Simulation summary

compound & symmetry & system & theory & remark & result \\
\hline
ordered Hf$_{0.5}$Zr$_{0.5}$Si$_{2}$C$_{3}$ & Cm & (001)-plane biaxial strain: +1% & SevenNet-l3i5 (machine-learned potential) & - & energy relative to the unstrained structure 2.529 meV per atom; mean in-plane normal stress in the tension-positive convention 3.334 GPa \\
γ-TiCu & - & [001], [100] shear strain component = +2.25% & EAM (force field) & - & energy relative to the unstrained structure 1.690 meV per atom; shear stress σ$_{s}$ 1.649 GPa \\
Ni2AgSn6 & C2/m & +1.5% biaxial strain in the (001) plane & PET-MAD-S 1.6 (machine-learned potential) & - & energy relative to the unstrained structure 2.069 meV per atom; mean in-plane normal stress in the tension-positive convention 1.010 GPa \\
Si2CN4 & Aea2 & +1% uniaxial strain along [010] & r2SCAN+rVV10 & - & energy relative to the unstrained structure 1.616 meV per atom; stress along the uniaxial loading direction (positive for tension) 4.046 GPa \\
pyrochlore bismuth stannate & - & (110)-plane biaxial strain: -2% & DFT-r2SCAN & - & energy relative to the unstrained structure 10.97 meV per atom; mean in-plane normal stress in the tension-positive convention -6.281 GPa \\
Se3 V2 & C2/m & uniaxial strain ∥ [010]: -0.8% & rVV10 & - & energy relative to the unstrained structure 0.637 meV per atom; stress along the uniaxial loading direction (positive for tension) -1.261 GPa \\
Rh8Au & I4/mmm & -1% biaxial strain in the (001) plane & MACE-MPA-0 (machine-learned potential) & - & energy relative to the unstrained structure 3.147 meV per atom; mean in-plane normal stress in the tension-positive convention -3.558 GPa \\
Li4SiGeS6 & Cm & +3% biaxial strain in the (001) plane & SOGGA & - & energy relative to the unstrained structure 6.894 meV per atom; mean in-plane normal stress in the tension-positive convention 1.964 GPa \\
AgInTe$_{2}$ (silver indium telluride) & I-42d & (100)-plane biaxial strain: -0.5% & DFT-r2SCAN & - & energy relative to the unstrained structure 0.221 meV per atom; mean in-plane normal stress in the tension-positive convention -0.207 GPa \\
As2 Bi1 Cd4 K4 Sb1 & I4mm & (110)-plane biaxial strain: -1.2% & DFT-PBEsol & - & energy relative to the unstrained structure 1.514 meV per atom; mean in-plane normal stress in the tension-positive convention -0.721 GPa \\
BaGe$_{4}$O$_{9}$ (barium tetragermanate) & P321 & +1.6% equibiaxial strain in (11-20), other strain components zero & DFT-r2SCAN & doubtful: two programs disagree under PBEsol & energy relative to the unstrained structure 4.857 meV per atom \\
Ir1 Ru1 Y1 & Imma & (001)-plane biaxial strain: -3.6% & DFT-r2SCAN & - & energy relative to the unstrained structure 32.50 meV per atom; mean in-plane normal stress in the tension-positive convention -8.458 GPa \\
Ga3 Sb1 Se4 Te2 & Cm & uniaxial strain ∥ [100]: +0.8% & DFT-PBEsol & - & energy relative to the unstrained structure 0.226 meV per atom; stress along the uniaxial loading direction (positive for tension) 0.365 GPa \\
Ca4 Co3 Ir3 Pb2 & R-3m & +3% equibiaxial strain in (0001), other strain components zero & SevenNet-0 (machine-learned potential) & - & energy relative to the unstrained structure 20.87 meV per atom; mean in-plane normal stress in the tension-positive convention 5.285 GPa \\
Pt & R-3m & +2% biaxial strain in the (0001) plane & WC & doubtful & energy relative to the unstrained structure 13.77 meV per atom \\
In3 S6 Sc1 & R-3 & (10-10)-plane biaxial strain: +1% & DFT-PBEsol & - & energy relative to the unstrained structure 1.464 meV per atom; mean in-plane normal stress in the tension-positive convention 1.143 GPa \\
ordered In$_{0.5}$Al$_{0.5}$Te & Cm & uniaxial strain ∥ [100]: +3% & GAM & doubtful: it relaxed to a cell whose proportions differ from the given one's by over 8% & energy relative to the unstrained structure 2.744 meV per atom; stress along the uniaxial loading direction (positive for tension) 0.763 GPa \\
Au2CdGeS4 & Pmn21 & +1.6% biaxial strain in the (100) plane, other dimensions held & PET-OMat-S (machine-learned potential) & - & energy relative to the unstrained structure 0.949 meV per atom; mean in-plane normal stress in the tension-positive convention 0.376 GPa \\
Sb2Te3 & R-3c & +2% uniaxial strain along [1-100] & SevenNet-l3i5 (machine-learned potential) & - & energy relative to the unstrained structure 0.446 meV per atom; stress along the uniaxial loading direction (positive for tension) 0.179 GPa \\
Nb2 Rh1 Ta3 & P4/mmm & (001)-plane biaxial strain: +0.75% & MACE-MPA-0 (machine-learned potential) & - & energy relative to the unstrained structure 2.196 meV per atom; mean in-plane normal stress in the tension-positive convention 2.643 GPa \\
Bi4 In1 Se7 & P-3m1 & (0001)-plane biaxial strain: +1% & r2SCAN+rVV10 & - & energy relative to the unstrained structure 1.020 meV per atom; mean in-plane normal stress in the tension-positive convention 0.643 GPa \\
Fe1 Mn3 Ni3 & R3m & uniaxial strain ∥ [0001]: -1.6% & MEAM (force field) & - & energy relative to the unstrained structure 1.930 meV per atom; stress along the uniaxial loading direction (positive for tension) -3.297 GPa \\
K1 La1 O6 Sn1 Zr1 & I-4 & (110)-plane biaxial strain: +2% & CHGNet 0.3.0 (machine-learned potential) & - & energy relative to the unstrained structure 9.209 meV per atom; mean in-plane normal stress in the tension-positive convention 5.072 GPa \\
Fe2 Ni3 Pd3 & Pmmm & -3% equibiaxial strain in (001), other strain components zero & EAM (force field) & - & energy relative to the unstrained structure 25.43 meV per atom; mean in-plane normal stress in the tension-positive convention -11.44 GPa \\
Mo1 Os3 & Pmmn & (100)-plane biaxial strain: -0.75% & PET-OMAD-S (machine-learned potential) & - & energy relative to the unstrained structure 4.066 meV per atom; mean in-plane normal stress in the tension-positive convention -6.134 GPa \\
Co1 Ga4 Sc5 & P4/mmm & (001)-plane biaxial strain: -3% & SevenNet-0 (machine-learned potential) & - & energy relative to the unstrained structure 2.393 meV per atom; mean in-plane normal stress in the tension-positive convention -0.684 GPa \\
CdBr$_{2}$ (cadmium bromide) & - & two-dimensional crystal, uniaxially strained in-plane by +2%, normal to a shortest lattice vector & MACE-MPA-0+D3(BJ) (machine-learned potential) & - & energy relative to the unstrained structure 1.220 meV per atom; uniaxial stress (tension positive) 0.416 N/m \\
LaPtPd2Ga2 & Cmmm & -2.4% biaxial strain in the (010) plane & PET-OMat-S (machine-learned potential) & - & energy relative to the unstrained structure 14.46 meV per atom; mean in-plane normal stress in the tension-positive convention -5.293 GPa \\
Al1 N1 Ti3 & Pm-3m & +3.6% uniaxial deformation along [001], cell otherwise fixed & BLYP & - & energy relative to the unstrained structure 7.059 meV per atom; stress along the uniaxial loading direction (positive for tension) 4.581 GPa \\
brownmillerite Sr2In2O5 & Ima2 & -1.5% uniaxial strain along [010] & SevenNet-0 (machine-learned potential) & - & energy relative to the unstrained structure 1.357 meV per atom; stress along the uniaxial loading direction (positive for tension) -1.774 GPa \\
Ca2 O8 Sn1 Ti2 & C2/m & +3% uniaxial deformation along [001], cell otherwise fixed & DFT-HSE06 & doubtful: two programs disagree under PBEsol & energy relative to the unstrained structure 9.435 meV per atom \\
Br5 Rb2 V1 & I4mm & -2.4% uniaxial deformation along [001], cell otherwise fixed & SevenNet-l3i5 (machine-learned potential) & - & energy relative to the unstrained structure 0.975 meV per atom; stress along the uniaxial loading direction (positive for tension) -0.347 GPa \\